* (010) CuVO3 surface (Cm, #8), 11.0 Å film: r2SCAN meta-GGA (remark: doubtful: the gap is so narrow that the bands may be crossed or inverted) theoretical smallest valence-to-conduction band gap at the same k-point 0.130 eV
* Mn3Ir (Fm-3m, #225): DFT (PBEsol) (remark: doubtful) average DOS within approximately ±0.4 eV of the Fermi level 0.951 states/eV per atom, near-EF spin polarization 56.96 %, maximum local spin moment 2.927 μ_B [expt.: Mn3Ir (phase not stated): ordered moment 2.6 μB (for Mn)]